Computed values

| Compound | Case | Functional | Remark | Result |
|---|---|---|---|---|
| splitting of the Si–Si bond of the SiGeSn model cluster Si(SiH3)(SnH3)(OH)-SiH3 in water with HF2⁻ as the etching species | 3 additional explicit water molecules, 1 M etchant, associative mechanism | ωB97M-V/SMD//B3LYP-D4 | this method missed its lab check | Gibbs free energy barrier at 25 °C (largest rise from the reactants or any preceding minimum) 70.1 kJ mol⁻¹; log10 of the reaction rate per bond in 1/s from the Eyring equation at 25 °C with 1 M etchant 0.5; log10 k_Eyring (second order, per bond, k in L mol⁻¹ s⁻¹, dilute limit, 25 °C) 0.5 |
| In-O bond cleavage of the In(OH)2(H2O)-OGa(OH)2(H2O) cluster for an oxide of In, Ga, Zn or Sn such as IGZO or ITO, by HCl in aqueous solution | with 3 extra waters treated explicitly, 1 mol L⁻¹ preassembled etchant, metal first coordinates the incoming group | r2SCAN-D4/SMD//B3LYP-D4 | this method missed its lab check; the metal has fewer neighbors than in many solids, so may react far more easily than its film; the metal may hold too few waters; ωB97M-V's barriers on metals are below measured ones; forms with a further bridge, which can be much lower, were left out | Gibbs free energy barrier at 25 °C (largest rise from the reactants or any preceding minimum) 32.6 kJ mol⁻¹; per-bond log10 TST rate (rate in s⁻¹) for 1 M preassociated etchant at T = 25 °C 7.1 |
| breaking of the Zr-O bond in a cluster model of ZrO2, Zr(OH)3-OZr(OH)3, on reaction with HF2⁻ in the aqueous phase | 4 additional explicit water molecules, 1 M etchant, pathway in which the metal first binds the incoming group | ωB97M-V/C-PCM//B3LYP-D4 | this method missed its lab check; the metal has fewer neighbors than in many solids, so may react far more easily than its film; the metal may hold too few waters; ωB97M-V's barriers on metals are below measured ones; forms with a further bridge, which can be much lower, were left out | Gibbs free energy barrier at 25 °C (largest rise from the reactants or any preceding minimum) 45.1 kJ mol⁻¹; log10 of the reaction rate per bond in 1/s from the Eyring equation at 25 °C with 1 M etchant 4.9 |
| the aqueous cleavage of the Si-N bond of SiF3-N(CH3)SiH3 (a cluster model of SiCN) by HF | 3 further explicit waters, etchant at 1 mol/L, associative path | ωB97M-V/C-PCM//B3LYP-D4 | this method missed its lab check; ωB97M-V's Si-N barriers are far below those from measured etch rates | Gibbs free energy barrier at 25 °C (largest rise from the reactants or any preceding minimum) 57.0 kJ mol⁻¹; log10 of the reaction rate per bond in 1/s from the Eyring equation at 25 °C with 1 M etchant 2.8 |
| Al–N bond cleavage in AlF2(H2O)-NHAl(OH)2(H2O) (a cluster model of AlN) by HF in aqueous solution | 3 additional explicit water molecules, 1 M etchant, pathway in which the metal first binds the incoming group | LC-ωPBE-D3(BJ)/SMD//B3LYP-D4 | this method missed its lab check; the metal has fewer neighbors than in many solids, so may react far more easily than its film; the metal may hold too few waters; ωB97M-V's barriers on metals are below measured ones; forms with a further bridge, which can be much lower, were left out | Gibbs free energy barrier at 25 °C (largest rise from the reactants or any preceding minimum) 49.2 kJ mol⁻¹; log10 of the reaction rate per bond in 1/s from the Eyring equation at 25 °C with 1 M etchant 4.2 |
| aqueous Ge-O scission with HF as the etching species (Ge(OH)3-OSiH3 cluster for SiGe oxide) | 6 additional explicit water molecules, 1 M etchant, associative mechanism | PBE0-D3(BJ)/SMD//B3LYP-D4 | this method missed its lab check | Gibbs free energy barrier at 25 °C (largest rise from the reactants or any preceding minimum) 39.9 kJ mol⁻¹; log10 of the reaction rate per bond in 1/s from the Eyring equation at 25 °C with 1 M etchant 5.8 |
| OH⁻-induced Ge–O bond breaking in the oxidized-SiGe model compound Ge(OH)3-OSiH3 in water | associative path, 1 extra explicit water, 1 M etchant | r2SCAN-D4/SMD//B3LYP-D4 | this method missed its lab check; with so few waters the barrier may be far off | Gibbs free energy barrier at 25 °C (largest rise from the reactants or any preceding minimum) 27.7 kJ mol⁻¹; log10 of the reaction rate per bond in 1/s from the Eyring equation at 25 °C with 1 M etchant 7.9 |
| Si–Ge oxidation by HO2⁻(aq) in SiGe modeled as the Si(GeH3)(OH)F-GeH3 cluster | microsolvated by 3 additional H2O, etchant at 1 M, multistep oxidative route, not the lowest identified | ωB97M-V/SMD//B3LYP-D4 | this method missed its lab check; rough, as a constrained structure stands in for a saddle; ωB97M-V's barriers for Ge and SiGe are far above those from measured etch rates | Gibbs free energy barrier at 25 °C (largest rise from the reactants or any preceding minimum) 43.5 kJ mol⁻¹ |
| the aqueous cleavage of the Si-O bond of Si(C2H5)(CH3)2-OSiH3 (a cluster model of a silylated oxide or low-k film) by water | 3 further explicit waters, in pure water, direct path with no adduct | LC-ωPBE-D3(BJ)/SMD//B3LYP-D4 | this method missed its lab check | Gibbs free energy barrier at 25 °C (largest rise from the reactants or any preceding minimum) 137.2 kJ mol⁻¹; log10 of the per-bond transition state theory rate in s⁻¹ at 25 °C in pure H2O -11.3 |
| aqueous reaction of water with the SiGe model cluster SiH2(GeH3)-GeH3 that breaks the Si–Ge bond | direct pathway with no adduct intermediate, in pure water, 4 extra water molecules treated explicitly | r2SCAN-D4/SMD//B3LYP-D4 | this method missed its lab check; ωB97M-V's barriers for Ge and SiGe are far above those from measured etch rates | Gibbs free energy barrier at 25 °C (largest rise from the reactants or any preceding minimum) 115.8 kJ mol⁻¹; log10 of the per-bond transition state theory rate in s⁻¹ at 25 °C in pure H2O -7.5 |
| aqueous reaction of HCl with Si(NH2)3–N(SiH3)2 (a molecular model of silicon nitride) to cleave the Si–N linkage | direct mechanism with no adduct intermediate, 3 additional explicit waters, preformed etchant complex at 1 mol/L | LC-ωPBE-D3(BJ)/SMD//B3LYP-D4 | this method missed its lab check; another of the molecules may react from a side branch more easily; ωB97M-V's Si-N barriers are far below those from measured etch rates | Gibbs free energy barrier at 25 °C (largest rise from the reactants or any preceding minimum) 84.7 kJ mol⁻¹; per-bond log10 TST rate (rate in s⁻¹) for 1 M preassociated etchant at T = 25 °C -2.0 |
| aqueous H2O2 oxidation, with HF participating, of the Ge–Si bond in a cluster mimicking SiGe (GeH(SiH3)(OH)-SiH3) | stepwise oxidation mechanism, with 3 additional explicit waters, etchant as a preformed complex at 1 M | r2SCAN-D4/SMD//B3LYP-D4 | this method missed its lab check; ωB97M-V's barriers for Ge and SiGe are far above those from measured etch rates | Gibbs free energy barrier at 25 °C (largest rise from the reactants or any preceding minimum) 60.2 kJ mol⁻¹; per-bond log10 TST rate (rate in s⁻¹) for 1 M preassociated etchant at T = 25 °C 2.2 |
| Si–O bond scission in SiF3-OSi(OH)3, a molecular model of SiO2, via acidic hydrolysis with H3O⁺ in water | 4 additional explicit water molecules, 1 M etchant, associative mechanism | r2SCAN-D4/SMD//B3LYP-D4 | this method missed its lab check; probably too high, as the hydronium must stay beside the bond | Gibbs free energy barrier at 25 °C (largest rise from the reactants or any preceding minimum) 45.1 kJ mol⁻¹; log10 of the reaction rate per bond in 1/s from the Eyring equation at 25 °C with 1 M etchant 4.9 |
| the aqueous cleavage of the Si-O bond of Si(CH2CH2CF3)(OH)2-OSiH3 (a cluster model of a low-k film or a silane's monolayer) by HF | 3 further explicit waters, etchant at 1 mol/L, associative path | LC-ωPBE-D3(BJ)/SMD//B3LYP-D4 | this method missed its lab check | Gibbs free energy barrier at 25 °C (largest rise from the reactants or any preceding minimum) 66.8 kJ mol⁻¹; log10 of the reaction rate per bond in 1/s from the Eyring equation at 25 °C with 1 M etchant 1.1 |
| aqueous oxidation of the Si-P bond of Si(OH)3-PH2 (a cluster model of phosphorus-doped silicon) by peracetic acid | microsolvated by 3 additional H2O, etchant at 1 M, multistep oxidative route, not the lowest identified | ωB97M-V/C-PCM//B3LYP-D4 | this method missed its lab check | Gibbs free energy barrier at 25 °C (largest rise from the reactants or any preceding minimum) 90.9 kJ mol⁻¹ |
| the aqueous cleavage of the Si-O bond of Si(OH)2-O in the ring Si(OH)2O(SiH2O)2 (a cluster model of strained SiO2) by HO2⁻ (keeping its O-O bond) | 3 further explicit waters, etchant at 1 mol/L, associative path | PBE0-D3(BJ)/SMD//B3LYP-D4 | this method missed its lab check | Gibbs free energy barrier at 25 °C (largest rise from the reactants or any preceding minimum) 59.3 kJ mol⁻¹; log10 of the reaction rate per bond in 1/s from the Eyring equation at 25 °C with 1 M etchant 2.4 |